orthorhombic ordered Mg0.5Cd0.5Se0.5S0.5 (space group Pmm2), (001) in-plane biaxial strain of -2.25%
functional: r2SCAN
elastic strain energy: 9.577 meV/atom
average in-plane stress (σxx + σyy)/2 (tensile > 0): -3.425 GPa

Ba2AuCu (space group R3m), +1.2% uniaxial strain along [1-100]
functional: HSE06
mean density of states in a window of roughly ±0.2 eV centred on EF: 0.498 states/eV per atom
average electron speed at the Fermi level: 3.949 10⁵ m/s
elastic strain energy: 0.585 meV/atom
uniaxial stress (tension positive): 0.416 GPa